DFT results

the reaction Al(acac)* → Al* + acac* on Rh(211), acac: acetylacetonate by harmonic transition-state theory on rev-vdW-DF2 (remark: this method missed its lab check on barriers) → log10 of the forward rate constant in s⁻¹ at 200 °C -4.7, log10 of the forward rate constant in s⁻¹ at 300 °C -1.6, log10 of the forward rate constant in s⁻¹ at 400 °C 0.7, base-10 logarithm of the per-site reverse rate constant in s⁻¹ at 300 °C and unit coverages 4.7
surface step Al(C2H5)2* + CuCl* → Al(C2H5)2Cl* + Cu* on the aluminum-terminated (001) face of θ-CuAl2 by harmonic transition-state theory on RPBE//rev-vdW-DF2 → log10 of the forward rate coefficient in s⁻¹ per surface site at 200 °C, for unit coverages of the reactants 7.1, log10 of the forward rate coefficient in s⁻¹ per surface site at 300 °C, for unit coverages of the reactants 8.0, log10 of the forward rate coefficient in s⁻¹ per surface site at 400 °C, for unit coverages of the reactants 8.7
Al(CH3)3F* + RuOF3* → Al(CH3)2F* + RuO(CH3)F3* on Ru(0001) by harmonic transition-state theory on rev-vdW-DF2 (remark: this method missed its lab check on barriers; a bond is so stretched that an adsorbate may be little more than its pieces; a pose with a barely broken bond is lower; the barrier may be far too high, as the path may not begin at the reactant's lowest pose; the path may not begin at the reactant's pose; only an estimate, as no saddle converged; a reactant or product has no intact minimum) → log10 of the forward rate coefficient in s⁻¹ per surface site at 200 °C, for unit coverages of the reactants -9.2, log10 of the forward rate coefficient in s⁻¹ per surface site at 300 °C, for unit coverages of the reactants -5.1, log10 of the forward rate coefficient in s⁻¹ per surface site at 400 °C, for unit coverages of the reactants -2.2
the reaction MoCp(NO)* → Mo(Cp)* + NO* on Mo(321) by harmonic transition-state theory on RPBE//rev-vdW-DF2 (remark: a lower path, on which other bonds change too, may exist) → log10 of the forward rate constant in s⁻¹ at 200 °C 11.9, log10 of the forward rate constant in s⁻¹ at 300 °C 12.3, log10 of the forward rate constant in s⁻¹ at 400 °C 12.6, base-10 logarithm of the per-site reverse rate constant in s⁻¹ at 300 °C and unit coverages 11.5
the reaction NH2* + O* → NH* + OH* on Al/Ir-terminated IrAl(110) by harmonic transition-state theory on r2SCAN+rVV10//rev-vdW-DF2 (remark: the same calculation in rev-vdW-DF2 missed its lab check on barriers) → log10 of the forward rate coefficient in s⁻¹ per surface site at 200 °C, for unit coverages of the reactants 4.0, log10 of the forward rate coefficient in s⁻¹ per surface site at 300 °C, for unit coverages of the reactants 5.6, log10 of the forward rate coefficient in s⁻¹ per surface site at 400 °C, for unit coverages of the reactants 6.7, base-10 logarithm of the per-site reverse rate constant in s⁻¹ at 300 °C and unit coverages 6.3
Co(PF3)4(ads) → Co(PF3)3(ads) + PF3(ads) on mixed-terminated (Al/Co) CoAl(110) by harmonic transition-state theory on rev-vdW-DF2 (remark: this method missed its lab check on barriers) → log10 of the forward rate constant in s⁻¹ at 200 °C 10.1, log10 of the forward rate constant in s⁻¹ at 300 °C 10.7, log10 of the forward rate constant in s⁻¹ at 400 °C 11.1, base-10 logarithm of the per-site reverse rate constant in s⁻¹ at 300 °C and unit coverages -3.3
the reaction CO* → C* + O* on Ir(111) precovered with 3.9 C per nm², 1.03 nm² cell by harmonic transition-state theory on RPBE//rev-vdW-DF2 (remark: the barrier may be too high, as the path starts above the reactants' lowest state; the search may have missed a lower arrangement of the layer) → log10 of the forward rate constant in s⁻¹ at 200 °C -31.7, log10 of the forward rate constant in s⁻¹ at 300 °C -24.0, log10 of the forward rate constant in s⁻¹ at 400 °C -18.7, base-10 logarithm of the per-site reverse rate constant in s⁻¹ at 300 °C and unit coverages 0.1, log10(reaction probability per collision from the gas) at 300 °C, site blocking by the layer ignored -26.6
reaction CH* → C* + H* on N-terminated ε-TaN(10-11) by harmonic transition-state theory on rev-vdW-DF2 (remark: this method missed its lab check on barriers) → log10 of the forward rate constant in s⁻¹ at 200 °C -5.9, log10 of the forward rate constant in s⁻¹ at 300 °C -2.5, log10 of the forward rate constant in s⁻¹ at 400 °C -0.2, base-10 logarithm of the per-site reverse rate constant in s⁻¹ at 300 °C and unit coverages 1.9
I atom transfer from adsorbed SiBrI3 to the Si-terminated (112) surface of tetragonal WSi2, leaving SiBrI2* by harmonic transition-state theory on r2SCAN+rVV10//rev-vdW-DF2 (remark: the same calculation in rev-vdW-DF2 missed its lab check on barriers; an adsorbate has partly split) → log10 of the forward rate constant in s⁻¹ at 200 °C 11.9, log10 of the forward rate constant in s⁻¹ at 300 °C 11.9, log10 of the forward rate constant in s⁻¹ at 400 °C 11.9
splitting of chemisorbed CHNH2 into adsorbed CHNH and a hydrogen adatom on Si-terminated TaSi2(10-12) by harmonic transition-state theory on optB88-vdW//rev-vdW-DF2 (remark: the same calculation in rev-vdW-DF2 missed its lab check on barriers; the surface itself rearranges) → log10 of the forward rate constant in s⁻¹ at 200 °C 4.6, log10 of the forward rate constant in s⁻¹ at 300 °C 6.1, log10 of the forward rate constant in s⁻¹ at 400 °C 7.2, base-10 logarithm of the per-site reverse rate constant in s⁻¹ at 300 °C and unit coverages 3.0
MoONCl3* dissociation to MoOCl3* and N* on β-Mo2N(001) (Mo/N termination) by harmonic transition-state theory on RPBE//rev-vdW-DF2 (remark: the saddle has no imaginary mode on a rigid slab; the program warned about an electronic state) → log10 of the forward rate constant in s⁻¹ at 200 °C -3.1, log10 of the forward rate constant in s⁻¹ at 300 °C -0.3, log10 of the forward rate constant in s⁻¹ at 400 °C 1.6, base-10 logarithm of the per-site reverse rate constant in s⁻¹ at 300 °C and unit coverages -14.1
NH2(ads) → NH(ads) + H(ads) on HfN(100) with mixed Hf/N termination by harmonic transition-state theory on RPBE//rev-vdW-DF2 (remark: the program warned about an electronic state) → log10 of the forward rate constant in s⁻¹ at 200 °C -2.9, log10 of the forward rate constant in s⁻¹ at 300 °C 0.0, log10 of the forward rate constant in s⁻¹ at 400 °C 2.0, base-10 logarithm of the per-site reverse rate constant in s⁻¹ at 300 °C and unit coverages 0.7
splitting of adsorbed Al(CH3CH(CH2)CH3)3Br into surface-bound Al(CH3CH(CH2)CH3)3 and one bromine adatom on the aluminum-terminated (110) face of Al3Ta by harmonic transition-state theory on RPBE//rev-vdW-DF2 → log10 of the forward rate constant in s⁻¹ at 200 °C 8.8, log10 of the forward rate constant in s⁻¹ at 300 °C 9.5, log10 of the forward rate constant in s⁻¹ at 400 °C 10.0, base-10 logarithm of the per-site reverse rate constant in s⁻¹ at 300 °C and unit coverages 12.3
Rh(C2H4)(CO)2(ads) → Rh(CO)2(ads) + C2H4(ads) on mixed-terminated (Al/Rh) RhAl(110) by harmonic transition-state theory on optB88-vdW//rev-vdW-DF2 (remark: the same calculation in rev-vdW-DF2 missed its lab check on barriers) → log10 of the forward rate constant in s⁻¹ at 200 °C 8.2, log10 of the forward rate constant in s⁻¹ at 300 °C 9.3, log10 of the forward rate constant in s⁻¹ at 400 °C 10.0, base-10 logarithm of the per-site reverse rate constant in s⁻¹ at 300 °C and unit coverages 7.9
the reaction TiCpCl3* + SiCl3* → TiCpCl2* + SiCl4* on Si-terminated C54-TiSi2(111) by harmonic transition-state theory on optB88-vdW//rev-vdW-DF2 (remark: the same calculation in rev-vdW-DF2 missed its lab check on barriers; DFT didn't follow the whole path; further bonds break past the saddle) → log10 of the forward rate coefficient in s⁻¹ per surface site at 200 °C, for unit coverages of the reactants 5.2, log10 of the forward rate coefficient in s⁻¹ per surface site at 300 °C, for unit coverages of the reactants 6.3, log10 of the forward rate coefficient in s⁻¹ per surface site at 400 °C, for unit coverages of the reactants 7.1, base-10 logarithm of the per-site reverse rate constant in s⁻¹ at 300 °C and unit coverages 10.9
the reaction C2H5* → CH3CH* + H* on Cu(111) by harmonic transition-state theory on optB88-vdW//rev-vdW-DF2 (remark: the same calculation in rev-vdW-DF2 missed its lab check on barriers) → log10 of the forward rate constant in s⁻¹ at 200 °C 1.3, log10 of the forward rate constant in s⁻¹ at 300 °C 3.3, log10 of the forward rate constant in s⁻¹ at 400 °C 4.7, base-10 logarithm of the per-site reverse rate constant in s⁻¹ at 300 °C and unit coverages 8.9
splitting of chemisorbed RuCl4 into adsorbed RuCl3 and a chlorine adatom on Al-terminated RuAl(100) by harmonic transition-state theory on rev-vdW-DF2 (remark: this method missed its lab check on barriers) → log10 of the forward rate constant in s⁻¹ at 200 °C 7.6, log10 of the forward rate constant in s⁻¹ at 300 °C 8.6, log10 of the forward rate constant in s⁻¹ at 400 °C 9.2, log10 of the probability of reaction per surface impingement from the gas at 300 °C 0.0
elementary step Al(C2H5)3I* + ScI2* → Al(C2H5)2I* + Sc(C2H5)I2* on Al/Sc-terminated Al3Sc(111) by harmonic transition-state theory on r2SCAN+rVV10//rev-vdW-DF2 (remark: the same calculation in rev-vdW-DF2 missed its lab check on barriers; the saddle is only one stage's, and another may be higher; DFT didn't follow the whole path) → log10 of the forward rate coefficient in s⁻¹ per surface site at 200 °C, for unit coverages of the reactants 7.8, log10 of the forward rate coefficient in s⁻¹ per surface site at 300 °C, for unit coverages of the reactants 8.7, log10 of the forward rate coefficient in s⁻¹ per surface site at 400 °C, for unit coverages of the reactants 9.2
the reaction Ti(NH)I2* → TiNI2* + H* on N/Ti-terminated TiN(100) by harmonic transition-state theory on r2SCAN+rVV10//rev-vdW-DF2 (remark: the same calculation in rev-vdW-DF2 missed its lab check on barriers) → log10 of the forward rate constant in s⁻¹ at 200 °C 0.2, log10 of the forward rate constant in s⁻¹ at 300 °C 2.3, log10 of the forward rate constant in s⁻¹ at 400 °C 3.8, base-10 logarithm of the per-site reverse rate constant in s⁻¹ at 300 °C and unit coverages 7.0
the reaction Ni(CH3CH(CH2)CH3)Cl* + H* → NiCl* + CH3CH(CH3)CH3* on Al/Ni-terminated NiAl(110) by harmonic transition-state theory on RPBE//rev-vdW-DF2 → log10 of the forward rate coefficient in s⁻¹ per surface site at 200 °C, for unit coverages of the reactants 9.5, log10 of the forward rate coefficient in s⁻¹ per surface site at 300 °C, for unit coverages of the reactants 10.2, log10 of the forward rate coefficient in s⁻¹ per surface site at 400 °C, for unit coverages of the reactants 10.6, base-10 logarithm of the per-site reverse rate constant in s⁻¹ at 300 °C and unit coverages 5.4
cleavage of adsorbed CCC into C2* and C* at the IrSi(011) surface terminated by Si atoms (Miller indices for b < a < c) by harmonic transition-state theory on rev-vdW-DF2 (remark: this method missed its lab check on barriers) → log10 of the forward rate constant in s⁻¹ at 200 °C -5.0, log10 of the forward rate constant in s⁻¹ at 300 °C -1.8, log10 of the forward rate constant in s⁻¹ at 400 °C 0.5, base-10 logarithm of the per-site reverse rate constant in s⁻¹ at 300 °C and unit coverages 5.9
surface reaction CH2CO_ads → CHCO_ads + H_ads on single-crystal W(110) by harmonic transition-state theory on rev-vdW-DF2 (remark: this method missed its lab check on barriers) → log10 of the forward rate constant in s⁻¹ at 200 °C 9.1, log10 of the forward rate constant in s⁻¹ at 300 °C 9.9, log10 of the forward rate constant in s⁻¹ at 400 °C 10.4, base-10 logarithm of the per-site reverse rate constant in s⁻¹ at 300 °C and unit coverages 2.4, log10 of the probability of reaction per surface impingement from the gas at 300 °C 0.0